Relaxed structures from a DFT study of an O vacancy near the interface of HfO2 on Ge(001)

They can include metastable forms and reference structures, such as a clean host or a free molecule. Learned potentials proposed many of the starting structures, and made any amorphous part.

A periodic cell (Ge176H8Hf74O171, charge +1, net moment 1 μB), relaxed in HSE06:
429
Lattice="11.3521 11.3521 0 -11.3521 11.3521 0 -0.0988 -0.4446 27.7928" pbc="T T T"
Ge -0.319 20.218 0.419
Ge 0.432 2.481 0.492
Ge -5.516 7.993 0.535
Ge 5.918 7.975 0.488
Ge -0.242 8.766 0.471
Ge 0.361 13.798 0.496
Ge -3.165 16.892 0.529
Ge 3.34 5.034 0.566
Ge -3.214 5.584 0.593
Ge 2.708 11.435 0.583
Ge -6.227 14.604 0.64
Ge -2.543 11.266 0.698
Ge -8.681 11.4 0.653
Ge 8.717 11.41 0.7
Ge 5.141 14.631 0.711
Ge 3.343 16.391 0.682
Ge -1.524 7.052 1.723
Ge -4.265 9.8 1.739
Ge 7.091 9.825 1.731
Ge -1.531 18.428 1.666
Ge 1.523 4.13 1.924
Ge 4.239 6.908 1.902
Ge 1.335 9.924 1.946
Ge -7.134 12.753 1.936
Ge 4.218 12.753 1.947
Ge 1.468 15.467 1.921
Ge -4.401 15.465 2.026
Ge 4.211 18.277 1.993
Ge 1.279 21.264 1.975
Ge -1.249 1.456 2.056
Ge -1.243 12.725 2.082
Ge 6.948 15.496 2.102
Ge -0.059 16.988 3.136
Ge -0.038 5.61 3.157
Ge 2.806 8.422 3.236
Ge -5.677 11.25 3.208
Ge 5.671 11.245 3.215
Ge -2.869 8.434 3.279
Ge -2.846 14.107 3.34
Ge -2.861 19.797 3.255
Ge 2.757 19.783 3.28
Ge -2.834 2.779 3.378
Ge 5.65 5.612 3.443
Ge -8.541 14.065 3.449
Ge 2.783 14.062 3.443
Ge -11.353 11.293 3.506
Ge 0.039 11.253 3.52
Ge 5.636 16.986 3.508
Ge 1.376 6.995 4.645
Ge -1.419 4.251 4.725
Ge 4.24 9.848 4.671
Ge -7.12 9.861 4.673
Ge -4.26 12.627 4.693
Ge 7.091 12.631 4.699
Ge -1.435 15.597 4.684
Ge 1.351 18.335 4.665
Ge -4.262 7.076 4.801
Ge 7.091 7.064 4.755
Ge -1.471 9.814 4.773
Ge 9.873 9.828 4.766
Ge -7.117 15.511 4.806
Ge 4.206 15.509 4.821
Ge -9.93 12.696 4.891
Ge 1.423 12.69 4.896
Ge 2.782 5.603 6.125
Ge -0.021 8.382 6.13
Ge 5.648 8.463 6.147
Ge -5.662 14.066 6.14
Ge 5.681 14.069 6.14
Ge 2.758 16.952 6.147
Ge -0.028 19.745 6.128
Ge -0.036 2.806 6.194
Ge -2.839 5.639 6.179
Ge -5.721 8.48 6.168
Ge -8.485 11.245 6.205
Ge 2.871 11.242 6.194
Ge -2.877 11.259 6.163
Ge 8.469 11.257 6.17
Ge -0.048 14.163 6.171
Ge -2.84 16.987 6.153
Ge -4.268 4.17 7.548
Ge -7.169 7.032 7.543
Ge 4.204 7.022 7.53
Ge 1.391 9.818 7.537
Ge -4.258 15.52 7.535
Ge 1.394 21.158 7.549
Ge -1.466 1.347 7.57
Ge 1.406 4.216 7.593
Ge -1.426 7.023 7.617
Ge -4.289 9.88 7.598
Ge 7.068 9.854 7.591
Ge -7.064 12.684 7.605
Ge -1.467 12.704 7.56
Ge 4.282 12.68 7.594
Ge 1.379 15.556 7.601
Ge -1.419 18.366 7.601
Ge -0.032 -0.112 8.943
Ge -5.74 5.591 8.926
Ge 5.634 5.584 8.924
Ge -0.036 11.249 8.942
Ge -2.856 2.781 9.001
Ge 2.841 2.777 8.98
Ge -0.021 5.593 9.026
Ge -8.574 8.412 9.013
Ge 2.792 8.422 8.968
Ge -2.846 8.48 9.008
Ge 8.532 8.469 8.999
Ge -5.677 11.272 9.049
Ge 5.675 11.265 9.014
Ge -2.845 14.142 8.992
Ge 2.83 14.119 8.971
Ge -0.018 16.953 9.043
Ge 1.407 1.305 10.31
Ge -4.325 7.034 10.306
Ge 7.089 6.991 10.299
Ge 1.4 12.657 10.318
Ge -1.395 4.151 10.447
Ge 4.254 4.196 10.424
Ge 1.348 7.069 10.419
Ge -7.15 9.849 10.399
Ge 4.216 9.83 10.36
Ge -4.24 12.721 10.413
Ge 7.097 12.691 10.402
Ge -1.398 15.498 10.447
Ge 4.209 15.565 10.416
Ge -1.415 9.884 10.473
Ge 9.947 9.872 10.473
Ge 1.359 18.383 10.484
Ge -2.87 5.676 11.696
Ge 5.667 8.392 11.697
Ge 2.78 11.245 11.747
Ge -0.032 2.56 11.822
Ge 2.751 5.63 11.788
Ge -5.764 8.38 11.769
Ge -8.595 11.28 11.785
Ge 0.043 14.004 11.822
Ge -5.675 14.105 11.84
Ge 5.642 14.1 11.767
Ge -2.844 16.991 11.758
Ge -2.801 11.368 11.88
Ge 8.585 11.393 11.862
Ge 2.758 16.939 11.889
Ge -0.004 8.465 11.955
Ge 0.034 19.849 11.97
Ge 7.068 9.905 13.034
Ge -4.144 4.102 13.054
Ge 1.155 4.265 13.104
Ge 4.215 7.022 13.146
Ge -4.392 9.962 13.057
Ge 4.151 12.698 13.13
Ge -7.279 12.82 13.179
Ge -4.102 15.432 13.177
Ge -7.204 7.023 13.294
Ge -1.533 7.048 13.281
Ge 1.345 15.476 13.294
Ge -1.425 18.341 13.285
Ge 1.456 9.918 13.356
Ge -10.022 10.088 13.387
Ge -1.316 12.668 13.413
Ge -1.284 1.218 13.5
Ge -5.476 5.646 14.301
Ge -5.507 17.013 14.307
Ge 5.542 11.188 14.394
Ge -5.936 11.257 14.431
Ge -2.359 3.222 14.491
Ge -0.718 5.105 14.459
Ge 8.209 8.313 14.465
Ge -3.213 8.411 14.489
Ge -0.522 16.444 14.507
Ge -8.302 8.822 14.615
Ge 3.237 8.753 14.582
Ge -2.209 14.632 14.575
O -4.542 7.185 14.686
O 6.82 7.157 14.729
Ge 2.616 13.849 14.673
Ge 0.252 11.406 14.947
Ge 2.628 3.941 15.033
Ge 0.506 0.375 15.185
O -7.017 10.038 15.237
O 4.447 9.994 15.211
H -5.068 11.876 15.54
H 6.336 11.924 15.487
O 1.484 12.644 15.531
O -7.282 14.533 15.521
H -0.103 5.332 15.832
H -0.092 16.683 15.943
O -5.417 5.188 16.01
O 2.792 5.379 16
O 3.546 14.078 16.112
O -5.672 16.711 16.051
O -2.867 3.044 16.166
O 2.88 8.257 16.197
O 8.117 8.701 16.197
O -3.343 8.785 16.211
O 2.485 19.727 16.193
O -2.518 14.328 16.282
O 3.086 16.839 16.331
O -0.385 10.708 16.407
O -0.296 22.028 16.379
O -2.795 5.933 16.734
O -2.789 17.218 16.727
Hf -4.711 7.103 16.838
Hf 6.736 7.051 16.887
O 0.263 7.75 16.951
O 0.114 19.037 16.957
O -6.388 8.019 17.105
O -9.051 10.667 17.334
Hf 4.396 4.247 17.448
Hf 2.003 6.807 17.379
O 5.165 8.01 17.386
O 2.227 10.533 17.417
O 4.418 11.917 17.444
O -5.306 14.352 17.359
Hf 1.932 18.067 17.403
Hf -3.879 4.178 17.497
Hf -7.087 9.819 17.492
Hf 4.235 9.777 17.515
O -6.903 12.089 17.457
O 5.773 14.331 17.476
O -3.043 11.776 17.57
Hf -3.571 15.485 17.563
Hf 4.045 15.619 17.56
O 2.492 3.179 17.712
O 6.279 10.361 17.666
O 8.407 11.805 17.669
Hf 2.522 12.552 17.664
O -5.125 10.35 17.828
Hf 0.591 20.854 17.787
O 0.529 5.461 17.916
Hf 0.404 9.575 18.019
Hf 8.265 9.806 17.99
Hf -4.936 12.445 18.038
Hf 6.375 12.453 18
O 0.296 16.894 18.02
Hf -1.296 6.524 18.105
Hf -3.071 9.732 18.131
Hf -8.771 12.494 18.051
O 2.275 14.552 18.119
Hf -1.393 18.183 18.196
O -5.483 5.588 18.36
O -1.443 8.494 18.427
O -5.156 16.835 18.396
O 3.411 5.714 18.523
O -1.314 20.311 18.472
O 0.498 1.564 18.6
O 7.834 7.665 18.569
O -3.888 7.801 18.55
O 0.567 12.453 18.63
Hf -1.5 12.722 18.64
Hf -1.669 1.647 18.806
O -1.037 3.662 18.832
O 2.042 19.55 18.821
O 1.99 8.165 18.874
O 7.888 14.013 18.905
O 2.866 16.894 18.879
Hf 0.946 3.756 19.015
O -3.032 5.281 19.029
O -3.326 13.935 18.987
O -0.874 14.684 19.02
O -2.715 16.525 19.101
O -1.383 10.729 19.151
Hf 0.942 15.451 19.275
O -7.232 9.862 19.545
O 4.177 9.769 19.571
O -10.29 10.318 19.688
O -6.964 14.913 19.659
O 10.069 11.316 19.829
O 2.991 12.402 19.766
Hf -4.567 6.477 19.93
O 7.678 10.133 19.916
O 1.004 10.169 19.894
O -5.527 12.214 19.914
O 5.825 12.169 19.867
O -8.42 12.4 19.947
O 4.304 15.044 19.896
Hf -4.314 17.742 20.006
O -1.048 6.307 20.133
O -3.683 10.167 20.077
O -0.994 18.08 20.145
O 1.533 5.066 20.495
Hf 3.534 5.301 20.529
Hf -2.319 15.08 20.541
Hf -2.148 4.253 20.588
O -5.394 8.166 20.634
Hf 0.637 0.676 20.718
O 6.164 8.069 20.72
Hf 2.529 9.014 20.686
Hf -8.87 9.128 20.661
Hf 1.189 12.093 20.656
O -1.538 12.806 20.703
O -1.418 2.186 20.838
O 1.142 2.679 20.81
Hf -5.596 10.223 20.773
Hf 5.809 10.166 20.779
Hf 3.404 16.728 20.836
Hf -6.847 13.359 20.944
Hf 4.531 13.367 20.904
O 1.242 14.114 20.865
O 1.224 16.693 20.968
O 3.352 7.178 21.234
Hf -2 10.464 21.165
O 3.334 18.669 21.299
O -3.487 5.631 21.408
O 5.472 5.646 21.387
Hf 9.045 10.389 21.363
O -3.378 16.657 21.413
O -6.004 5.78 21.493
O -1.923 8.586 21.95
O -0.903 15.223 21.94
O -0.747 4.609 21.976
Hf -0.487 6.786 22.003
O 0.894 8.34 22.029
O 2.145 10.756 22
O -9.483 10.895 22.044
Hf -0.297 18.175 21.954
O 4.286 9.394 22.093
O -7.275 9.556 22.079
O 0.958 19.749 22.101
O -1.699 19.958 22.075
O -3.212 3.34 22.207
O -0.347 11.177 22.222
O -3.324 14.285 22.194
O 3.172 4.32 22.307
O 10.733 11.268 22.317
O 5.431 11.638 22.285
O -5.959 11.667 22.327
O 8.164 11.911 22.329
Hf 1.131 3.976 22.405
Hf 5.035 7.523 22.351
Hf -6.282 7.733 22.434
O 7.235 9.591 22.549
O -3.041 11.504 22.531
O -8.103 13.102 22.513
O 3.274 13.064 22.46
O -5.941 14.397 22.504
O 5.407 14.488 22.483
O 3.056 15.679 22.515
Hf 1.036 15.209 22.628
Hf -4.643 4.632 22.802
O -4.673 9.281 22.785
Hf -4.585 15.814 22.818
Hf -1.803 2.023 22.86
Hf -1.665 13.21 22.853
O 0.246 2.254 23.325
O 0.955 5.921 23.319
O 6.811 6.882 23.346
Hf -7.804 11.25 23.345
Hf 0.677 9.843 23.386
Hf 3.688 11.208 23.359
O 0.368 13.384 23.445
O -1.721 17.831 23.428
Hf 0.533 21.275 23.423
O -1.804 6.509 23.524
O -4.641 6.759 23.45
O 0.744 17.058 23.509
Hf -3.033 8.214 23.722
Hf 8.456 8.217 23.747
Hf -4.635 11.156 23.919
Hf 6.843 11.278 23.893
Hf 3.91 14.512 23.948
Hf -7.489 14.588 23.894
O 4.608 7.476 24.321
O 2.5 9.788 24.278
O -6.808 7.532 24.378
O -0.984 9.057 24.38
O -9.028 9.913 24.371
O 1.906 3.781 24.477
O 5.002 4.79 24.504
O -1.808 14.724 24.48
O -1.017 20.491 24.55
O -1.883 3.393 24.555
O 5.087 10.415 24.637
O 8.949 12.32 24.631
O -6.437 10.479 24.695
O -1.877 12.267 24.686
O 1.917 14.988 24.682
O -3.928 16.057 24.709
O 4.878 16.129 24.663
O -4.025 4.581 24.803
O 3.121 12.675 24.889
O -8.31 12.812 24.918
O -4.45 12.929 24.948
O 6.484 13.107 24.852
O 0.158 0.052 25.015
O -3.353 9.888 24.956
O 7.947 9.897 24.986
Hf 1.079 1.872 25.141
O 0.397 11.133 25.12
Hf -1.957 16.72 25.084
Hf -2.05 5.402 25.182
Hf 1.521 5.777 25.308
Hf 6.158 6.353 25.259
Hf 1.153 13.029 25.266
Hf -5.338 6.334 25.355
Hf 1.494 17.049 25.442
O -3.292 7.032 25.544
O -3.174 18.386 25.505
Hf -7.769 8.878 25.616
Hf 3.717 8.851 25.592
Hf -1.524 10.545 25.614
Hf 9.676 10.719 25.649
Hf 8.066 13.872 25.71
O 2.131 18.877 25.732
O 2.234 7.534 25.774
Hf -2.855 13.646 25.828
O -0.281 5.715 26.014
O -0.297 17.006 26.165
O 5.301 7.841 26.64
O -0.074 2.543 26.662
O 2.691 4.879 26.75
O -6.181 7.828 26.695
O -0.295 13.688 26.654
O 2.709 16.312 26.884
H 0.231 19.404 26.888
O -2.756 4.175 27.015
H 0.327 7.907 26.963
O -2.74 11.849 27.043
O 8.448 12.009 27.05
H -5.846 13.749 27.029
O -2.704 15.46 26.971
H 5.528 13.821 27.083
O 3.4 9.992 27.22
O -8.005 9.928 27.299
O -1.442 9.689 27.606
O 9.838 9.838 27.608
O -9.849 12.162 27.637
O 1.573 12.27 27.574
O -4.635 17.415 27.601
O -4.708 6.078 27.663

A periodic cell (Ge176H8Hf74O171), relaxed in HSE06:
429
Lattice="11.3521 11.3521 0 -11.3521 11.3521 0 -0.0988 -0.4446 27.7928" pbc="T T T"
Ge -0.273 8.822 0.418
Ge 0.284 2.334 0.499
Ge -5.414 7.949 0.499
Ge 5.829 7.951 0.547
Ge 0.389 13.838 0.516
Ge -0.256 20.085 0.477
Ge -3.141 5.516 0.559
Ge 8.777 11.237 0.642
Ge 2.664 11.42 0.635
Ge -3.248 16.875 0.603
Ge 3.266 4.947 0.705
Ge -8.719 11.325 0.658
Ge -2.585 11.324 0.692
Ge -6.272 14.563 0.685
Ge 5.14 14.596 0.675
Ge 3.35 16.353 0.667
Ge -1.498 7.042 1.665
Ge -4.252 9.792 1.741
Ge 7.079 9.767 1.726
Ge -1.552 18.364 1.707
Ge 1.407 4.014 1.934
Ge -7.179 12.69 1.943
Ge 4.214 12.739 1.942
Ge 4.254 18.249 1.937
Ge 4.166 6.872 1.954
Ge 1.28 9.918 1.968
Ge 1.494 15.462 1.963
Ge 1.29 21.192 2.021
Ge -1.327 1.337 2.085
Ge -1.26 12.761 2.069
Ge -4.464 15.432 2.083
Ge 6.939 15.486 2.064
Ge -0.065 5.587 3.145
Ge -5.695 11.215 3.211
Ge 5.662 11.215 3.198
Ge -0.071 16.945 3.165
Ge -2.846 8.408 3.251
Ge 2.746 8.408 3.256
Ge -2.894 19.749 3.269
Ge 2.795 19.729 3.276
Ge -2.869 14.094 3.362
Ge 8.471 14.09 3.353
Ge 5.588 5.586 3.486
Ge -0.003 11.264 3.516
Ge -8.606 13.992 3.454
Ge 2.787 14.027 3.457
Ge 5.638 16.953 3.488
Ge -0.019 22.582 3.524
Ge -1.457 4.219 4.694
Ge 1.338 6.964 4.653
Ge -7.123 9.825 4.682
Ge 4.215 9.829 4.659
Ge -4.283 12.602 4.696
Ge 7.059 12.607 4.689
Ge -1.454 15.572 4.71
Ge 1.356 18.306 4.66
Ge 4.165 4.114 4.809
Ge 7.051 7.033 4.774
Ge -4.258 7.055 4.77
Ge -1.486 9.803 4.763
Ge 9.842 9.783 4.77
Ge 4.201 15.487 4.804
Ge -9.968 12.641 4.915
Ge 1.403 12.664 4.9
Ge 2.742 5.582 6.136
Ge -0.042 8.373 6.125
Ge -5.699 14.042 6.131
Ge 5.654 14.043 6.126
Ge 2.758 16.919 6.128
Ge -0.044 19.715 6.114
Ge -0.068 2.791 6.179
Ge -2.851 5.616 6.164
Ge -5.711 8.448 6.154
Ge 5.608 8.446 6.152
Ge -8.502 11.206 6.21
Ge -2.891 11.236 6.157
Ge 2.849 11.21 6.197
Ge 8.444 11.238 6.152
Ge -0.063 14.132 6.179
Ge -2.871 16.963 6.162
Ge -4.304 4.155 7.513
Ge 4.163 7.006 7.541
Ge 9.852 12.687 7.549
Ge -4.297 15.499 7.534
Ge 4.187 18.345 7.514
Ge 1.363 21.131 7.537
Ge 1.36 4.201 7.595
Ge -1.438 7.012 7.605
Ge 1.38 9.781 7.553
Ge -4.291 9.852 7.583
Ge 7.037 9.851 7.573
Ge -7.091 12.663 7.6
Ge -1.49 12.682 7.566
Ge 4.257 12.662 7.585
Ge 1.379 15.533 7.577
Ge -1.447 18.355 7.587
Ge -5.741 5.571 8.923
Ge 5.599 5.569 8.923
Ge -0.044 11.234 8.936
Ge 11.287 11.23 8.919
Ge -2.899 2.78 8.956
Ge 2.807 2.764 8.964
Ge -0.036 5.607 9.036
Ge 2.759 8.383 9.018
Ge -2.856 8.46 9.001
Ge 8.489 8.461 8.976
Ge 5.643 11.244 9.007
Ge -5.674 11.253 9.012
Ge -2.879 14.126 8.992
Ge 2.828 14.118 8.961
Ge -0.034 16.93 8.984
Ge 2.771 19.724 8.95
Ge 1.35 1.311 10.285
Ge -4.321 7.008 10.309
Ge 7.03 7.013 10.287
Ge -7.147 9.796 10.303
Ge 1.387 12.672 10.291
Ge -1.478 4.179 10.383
Ge 4.192 4.205 10.418
Ge 4.201 9.815 10.377
Ge 9.901 9.868 10.444
Ge -4.278 12.709 10.416
Ge 7.059 12.701 10.362
Ge -1.412 15.517 10.403
Ge 4.215 15.552 10.422
Ge 1.354 18.343 10.404
Ge 1.344 7.012 10.511
Ge -1.425 9.867 10.457
Ge -8.554 11.243 11.637
Ge -0.074 2.685 11.716
Ge -2.881 5.68 11.748
Ge -5.765 8.374 11.724
Ge 2.782 11.29 11.718
Ge -2.858 17.028 11.692
Ge 5.605 8.353 11.753
Ge -2.795 11.372 11.849
Ge 8.477 11.357 11.823
Ge 0.037 14.049 11.774
Ge -5.744 14.101 11.805
Ge 5.664 14.102 11.79
Ge 2.737 5.548 11.915
Ge 2.738 16.943 11.851
Ge -0.01 19.769 11.86
Ge -0.038 8.474 11.971
Ge -4.365 9.931 13.009
Ge -4.139 4.099 13.124
Ge 6.983 9.906 13.068
Ge -7.292 12.705 13.124
Ge 4.173 12.707 13.137
Ge -4.135 15.467 13.061
Ge 1.271 4.05 13.227
Ge -7.187 6.998 13.242
Ge -9.902 9.891 13.164
Ge -1.421 1.337 13.306
Ge 4.181 6.997 13.277
Ge 1.455 9.967 13.281
Ge -1.328 12.737 13.346
Ge 1.342 15.503 13.27
Ge -1.453 18.354 13.264
Ge -1.509 7.022 13.353
Ge -5.405 17.053 14.329
Ge 2.061 2.029 14.412
Ge -5.517 5.63 14.357
Ge -5.895 11.203 14.391
Ge -2.277 3.306 14.538
Ge -0.541 5.08 14.474
Ge -3.282 8.392 14.519
Ge 8.259 8.409 14.485
Ge 5.421 11.129 14.473
Ge -2.291 14.681 14.483
Ge -0.552 16.45 14.464
Ge 0.327 0.163 14.581
Ge -8.22 8.797 14.586
Ge 3.109 8.774 14.617
O -4.625 7.178 14.704
O 6.87 7.25 14.703
Ge 2.69 13.94 14.657
Ge 0.319 11.568 14.809
O -7.001 10.033 15.231
O 4.216 10.064 15.28
H -5.089 11.908 15.493
O 1.554 12.758 15.47
H 6.231 11.794 15.592
H -0.093 5.344 15.907
O 2.217 8.171 15.947
H -0.1 16.712 15.885
O -5.301 16.62 16.046
O -5.515 5.255 16.092
O -3.731 8.95 16.144
O -8.904 13.501 16.073
O 3.594 14.173 16.131
O -2.692 3.109 16.238
O 8.175 8.845 16.215
O -2.766 14.434 16.162
O 2.53 19.811 16.164
O -0.09 22.29 16.175
O -0.371 10.998 16.27
O 3.069 16.946 16.333
O 3.291 5.605 16.568
O -2.885 6.055 16.695
O -2.759 17.341 16.69
Hf -4.754 7.19 16.89
Hf 6.696 7.195 16.851
O 5.127 8.275 17.012
O 0.051 19.259 16.998
O -6.445 8.04 17.31
O 2.278 10.665 17.448
Hf -3.817 15.592 17.406
Hf 1.952 18.244 17.395
Hf -3.752 4.302 17.497
O -1.522 8.869 17.46
O 8.249 11.926 17.508
O -6.94 12.065 17.493
O -5.603 14.452 17.474
Hf 4.054 15.733 17.543
Hf 2.186 7.027 17.604
Hf -7.162 9.885 17.554
O -9.104 10.682 17.558
O -3.12 11.905 17.569
O 4.487 12.033 17.582
O 5.874 14.469 17.566
Hf 2.572 12.668 17.676
Hf 4.198 4.51 17.86
O 0.404 5.73 17.853
Hf 4.267 9.887 17.895
O -5.186 10.419 17.887
Hf -8.84 12.679 17.892
O 0.381 16.971 17.86
Hf 0.466 21.079 17.875
Hf 0.297 10.048 18.014
Hf -1.343 6.956 18.105
Hf -3.164 9.876 18.06
Hf 8.256 9.887 18.079
O 6.34 10.422 18.144
Hf -5.038 12.548 18.076
Hf 6.421 12.598 18.144
O 2.251 14.665 18.138
O 2.482 3.38 18.243
O 0.561 8.09 18.151
Hf -1.378 17.996 18.156
O 5.89 5.779 18.419
Hf -1.466 1.524 18.505
O -5.318 5.687 18.452
O 7.719 7.805 18.523
O -3.634 7.825 18.556
O 10.095 10.781 18.584
O 0.513 12.412 18.586
Hf -1.593 12.879 18.63
O 0.602 1.28 18.706
O 3.092 8.415 18.817
O -0.807 3.497 18.892
O -3.378 14.101 18.877
O 8.085 14.051 18.917
O -0.876 14.795 18.886
O 2.932 17.034 18.866
O 1.959 19.692 18.86
O -2.769 5.292 19.023
O -2.998 16.631 18.964
O 2.929 5.707 19.077
O -1.416 10.785 19.137
O -1.204 19.792 19.064
Hf 1.007 4.326 19.196
Hf 0.922 15.611 19.291
O -7.286 9.902 19.601
O 2.958 12.528 19.774
O 1.168 10.193 19.875
O 4.416 10.22 19.919
O 4.312 15.063 19.925
Hf -4.377 6.518 19.985
O -1.218 7.111 20.048
O -10.623 10.278 19.997
O -5.56 12.312 19.96
O -8.42 12.508 19.991
Hf -4.449 17.913 19.987
O 8.143 10.164 20.144
O -3.728 10.29 20.05
O 6.064 12.389 20.083
O -6.951 15.157 20.059
O -0.964 17.232 20.116
Hf -2.271 3.865 20.444
Hf -2.249 15.381 20.441
O -1.321 1.513 20.55
O -5.303 8.2 20.608
Hf 1.138 12.125 20.635
O -1.614 12.977 20.648
Hf -1.289 21.03 20.65
O 6.167 8.278 20.669
Hf -8.891 9.124 20.71
Hf 1.06 1.009 20.827
O 1.254 3.046 20.801
Hf 2.798 9.199 20.753
Hf -5.636 10.282 20.775
O 1.138 14.156 20.825
Hf 3.511 16.784 20.826
Hf 4.505 13.382 20.939
Hf 3.455 5.446 21.009
O 1.269 5.603 20.965
Hf 6.246 10.373 21.034
O 1.375 16.701 20.992
Hf -6.844 13.448 21.066
Hf -2.114 10.75 21.163
O -3.522 5.253 21.303
O 3.337 18.723 21.343
O 3.447 7.376 21.429
O -3.401 16.87 21.35
O -5.93 5.834 21.488
O 5.452 5.836 21.495
O -0.87 4.638 21.611
Hf -0.312 6.848 21.744
O -1.939 19.538 21.877
O 0.683 19.662 21.923
O -1.92 9.008 22.003
O 2.105 10.903 22.049
O -0.874 15.424 21.998
Hf -0.461 17.881 21.983
O 0.948 8.404 22.084
O -7.232 9.575 22.082
O -9.459 10.851 22.104
O -3.32 14.502 22.075
O -3.07 2.971 22.193
O -0.361 11.369 22.159
O 4.224 9.551 22.29
O 10.627 10.867 22.251
Hf -6.212 7.756 22.413
O 7.873 11.487 22.424
O -6.036 11.753 22.368
Hf 5.215 7.796 22.49
O 5.371 11.739 22.49
O -3.148 11.77 22.535
Hf 9.404 12.651 22.511
O -8.198 13.162 22.519
O 3.215 13.203 22.523
O 5.453 14.457 22.512
Hf 0.808 4.012 22.571
Hf 1.138 15.23 22.602
O 3.159 15.806 22.572
O 2.856 4.503 22.676
O -6.095 14.618 22.692
O -4.683 9.372 22.762
Hf -4.566 15.94 22.777
O 0.253 1.944 22.875
Hf -4.509 4.476 22.85
O 6.753 9.261 22.888
Hf -1.717 13.424 22.873
O -1.818 6.72 23.109
O -4.504 6.771 23.345
Hf 0.597 9.932 23.332
Hf -7.861 11.277 23.425
Hf 3.607 11.28 23.431
Hf 0.577 21.095 23.444
O 6.761 6.711 23.457
O 0.3 13.549 23.515
O 0.759 17.086 23.495
O -1.8 17.697 23.538
Hf -2.969 8.354 23.621
O 0.424 5.787 23.668
Hf 8.397 8.148 23.756
Hf -4.685 11.212 23.922
Hf 3.957 14.6 23.967
Hf 6.697 11.218 24.107
Hf -7.703 14.604 24.072
O -8.923 9.677 24.261
O 2.374 9.848 24.346
O -6.651 7.508 24.377
O 4.584 7.497 24.388
O -0.988 9.151 24.438
O -1.125 3.553 24.54
O -1.977 14.794 24.491
O -1.026 20.318 24.46
O 1.617 3.662 24.61
O -3.464 4.498 24.631
O 9.614 12.4 24.574
O 5.296 16.071 24.612
Hf -1.614 5.584 24.748
O -6.466 10.512 24.735
O -2.005 12.39 24.69
O 1.974 15.07 24.652
O 4.939 10.487 24.841
O -4.14 15.971 24.778
Hf 0.637 1.823 24.921
O 8.056 9.927 24.944
O -3.371 9.984 24.934
O -8.635 12.742 24.859
O 7.045 13.036 24.91
O 4.615 4.759 25.013
O -11.011 11.121 25.004
O 3.166 12.804 24.96
O -4.662 12.959 24.977
O 0.324 11.293 25.079
Hf -2.11 16.73 25.243
Hf -5.084 6.409 25.291
Hf 1.163 13.123 25.291
Hf 5.96 6.267 25.368
O -3.077 7.052 25.372
Hf 1.457 5.716 25.512
Hf 1.44 17.03 25.457
Hf -2.677 2.668 25.58
Hf -7.691 8.817 25.614
Hf 3.619 8.865 25.622
Hf 9.801 10.611 25.636
Hf -1.566 10.667 25.61
O -3.283 18.391 25.566
O 2.223 18.791 25.748
O 2.204 7.475 25.814
Hf -3.084 13.702 25.802
O -0.33 5.87 26.237
O -0.363 17.018 26.164
O -0.436 2.194 26.669
O -6.019 7.847 26.653
O 5.182 7.815 26.715
O -0.169 13.846 26.678
H 0.337 8.064 26.908
O 2.663 16.222 26.872
O 2.45 4.772 26.956
O 8.599 11.762 26.97
O -2.795 15.454 27.025
H 0.373 19.237 27
O -2.814 11.941 27.056
H -5.892 13.744 27.065
H 5.497 13.772 27.053
O -2.718 3.931 27.151
O -8.045 9.876 27.275
O 3.316 9.931 27.29
O -4.556 6.083 27.565
O 9.929 9.657 27.602
O -1.478 9.771 27.59
O 1.538 12.24 27.605
O -9.957 12.052 27.727
O -4.717 17.391 27.667
